Calculated properties

## tetragonal CGeSi$_{2}$ (space group P$\bar{4}$m2)
DFT (PBE) results
remark: doubtful: the cell and its end members may not have kept one structure
energy of mixing from SiGe and SiC in the F-43m structure: 427.2 meV/atom

## Si4GeC3 (space group P-43m)
DFT (PBE) results
remark: doubtful: it includes the strain energy of another functional's geometry
energy of mixing from SiGe and SiC in the F-43m structure: 423.6 meV/atom